According to r2SCAN on r2SCAN+rVV10 geometries, the reaction Ge-Ge + CH3OH → Ge-OCH3 + H-Ge of one molecule with one Ge-Ge bond in amorphous GeSe (at one 2.6 Å bond picked as typical, with the attacked Ge bonded to 3 Se and 1 Ge, and the leaving Ge to 2 Se and 1 Ge at angles of 94° and 103° to the bond) (remark: not checked against measurements; a learned potential made the glass) has an energy of the unreacted molecule adjacent to the bond vs. the isolated molecule and guest-free glass of 0.55 eV.
At the rev-vdW-DF2 on r2SCAN+rVV10 geometries level, the reaction Si-O + H2S → Si-SH + H-O of one molecule with one Si-O bond in Si27C18O45H54 model of porous organosilicate glass (SiCOH) with two methyls for every three silicon atoms (one typical bond, r = 1.61 Å, θ(Si–O–Si) = 149°, nearest neighbors of attacked Si: 4 O, of leaving O: 2 Si) (remark: not checked against measurements; the glass is a bond-switching model) shows an energy of the unreacted molecule adjacent to the bond vs. the isolated molecule and guest-free glass of -0.41 eV.